We ran LDA (VWN) on MnZnBr4 [P2/m, no. 10] and found that its maximum spin magnetic moment on a single atom is 4.405 μ_B.
When the (100) surface of La2Co2O3Se2 [I4/mmm, no. 139] (4.0 Å film) is calculated with HSEsol (remark: not the ground state), the maximum spin magnetic moment on a single atom is 2.270 μ_B.
When CdCoF4 [Cmmm, no. 65] is calculated with RPBE, the maximum spin magnetic moment on a single atom is 2.714 μ_B.
We ran HSEsol on a (110) thin film of zinc oxide (ZnO) (about 9 Å thick, with Fe for the outermost Zn) and found that its maximum spin magnetic moment on a single atom is 3.627 μ_B.
When manganese(II) oxide (MnO) [R-3m, no. 166] is calculated with LDA+U, the maximum spin magnetic moment on a single atom is 4.167 μ_B. In the lab, it shows an ordered moment of 4.7 μB (NaCl type, rhombohedrally distorted, for Mn).
When a neutral Hf vacancy (site 2 of 2) in Hf3ZrO8 [I-42m] (24-atom cell) is calculated with GGA-PBE, the maximum spin magnetic moment on a single atom is 0.555 μ_B.
When the (110) surface of L10 NiFe [P4/mmm, no. 123] (5.3 Å film) is calculated with GGA-PBEsol, the maximum spin magnetic moment on a single atom is 2.957 μ_B.
When Bi2ScFeO6 [R3] is calculated with SCAN, the maximum spin magnetic moment on a single atom is 4.100 μ_B.